Within rVV10, InSiTe2S (space group C2) (at 1 GPa) is found to have a lowest zone-center optical phonon frequency (negative if imaginary) of 29.17 cm-1.

LiRuF6 (space group P312) (-1.2% biaxial strain in the (0001) plane) was studied in HSE06, where its lowest zone-center optical phonon frequency (negative if imaginary) equals 120.8 cm-1.

Cu2AgZn (space group Pm) was studied in PBEsol, where its lowest zone-center optical phonon frequency (negative if imaginary) equals 94.41 cm-1, its electron-phonon coupling constant λ equals 0.215 and its average distance an electron travels between collisions at 300 K equals 24.07 nm.

Within PBEsol, Au3Ag4 (space group Immm) is found to have a lowest zone-center optical phonon frequency (negative if imaginary) of 37.33 cm-1.

Within MACE-MPA-0 (machine-learned potential), Cd3Mg3S4Se2 (space group P3m1) is found to have a lowest zone-center optical phonon frequency (negative if imaginary) of 25.71 cm-1.

AuIn2 (space group Fm-3m) (+1.5% uniaxial strain along [110]) was studied in HSE06, where its lowest zone-center optical phonon frequency (negative if imaginary) equals 109.2 cm-1.

Within HSE06, BaLaPd2P2 (space group P-3m1) (at 3 GPa) is found to have a lowest zone-center optical phonon frequency (negative if imaginary) of 73.57 cm-1.

Within SevenNet-0 (machine-learned potential), La3SnO (space group Pm-3m) (+1.6% biaxial strain in the (001) plane) is found to have a lowest zone-center optical phonon frequency (negative if imaginary) of 32.68 cm-1.

NbV2Mo3 (space group C2/m) was studied in PET-OMAD-S (machine-learned potential), where its lowest zone-center optical phonon frequency (negative if imaginary) equals 169.9 cm-1.

Within GFN1-xTB (tight binding), ordered In0.25Ga0.75P0.5As0.5 (space group P3m1) is found to have a lowest zone-center optical phonon frequency (negative if imaginary) of 35.10 cm-1.

Within r2SCAN, ordered Hg0.5Zn0.5S0.75Te0.25 (space group P3m1) is found to have a lowest zone-center optical phonon frequency (negative if imaginary) of 16.34 cm-1.

Within rVV10, ScAlCl6 (space group C2) is found to have a lowest zone-center optical phonon frequency (negative if imaginary) of 86.33 cm-1.

Within MACE-MPA-0 (machine-learned potential), PbGe8Si3 (space group P3m1) is found to have a lowest zone-center optical phonon frequency (negative if imaginary) of 33.30 cm-1.

β-MoB was studied in HSE06, where its lowest zone-center optical phonon frequency (negative if imaginary) equals 204.7 cm-1.

Within AM05, LaCu2BiO2Se2 (space group P4mm) is found to have a lowest zone-center optical phonon frequency (negative if imaginary) of 52.66 cm-1.

Within optPBE-vdW, α-MgCl2 (space group R-3m) (+5.4% shear strain between [1-100] and [11-20]) is found to have a lowest zone-center optical phonon frequency (negative if imaginary) of 147.2 cm-1.

YCu2Si2 (space group I4/mmm) was studied in PET-OMat-S (machine-learned potential), where its lowest zone-center optical phonon frequency (negative if imaginary) equals 117.8 cm-1.

Mg4Pt3AuGa2 (space group C2) (+3% biaxial strain in the (001) plane) was studied in PBEsol, where its lowest zone-center optical phonon frequency (negative if imaginary) equals 50.50 cm-1.

K3ScBr6 (space group C2/m) was studied in MACE-MPA-0+D3(BJ) (machine-learned potential), where its lowest zone-center optical phonon frequency (negative if imaginary) equals 17.55 cm-1.

Within PET-OMat-S (machine-learned potential), ordered In0.4Ga0.6N (space group Imm2) is found to have a lowest zone-center optical phonon frequency (negative if imaginary) of 92.46 cm-1, a direction-averaged lattice contribution to the thermal conductivity at 300 K of 51.49 W/mK and a lattice thermal conductivity (κ_xx + κ_yy + κ_zz)/3 at 300 K with one isotope per element of 55.96 W/mK.

Within PBEsol, NbTaWMo (space group Cmm2) is found to have a lowest zone-center optical phonon frequency (negative if imaginary) of 95.59 cm-1, an electron-phonon coupling constant λ of 0.307 and an average distance an electron travels between collisions at 300 K of 13.14 nm.

Cu2SnCl6 (space group R3) was studied in HSE06+D3(BJ), where its lowest zone-center optical phonon frequency (negative if imaginary) equals 62.03 cm-1.

Within PBEsol, SrPd2Sn2 (space group C2/m) is found to have a lowest zone-center optical phonon frequency (negative if imaginary) of 62.87 cm-1.

ScAlN2 (space group P4/mmm) (+3.6% biaxial strain in the (001) plane) was studied in PBEsol, where its lowest zone-center optical phonon frequency (negative if imaginary) equals -154.1 cm-1.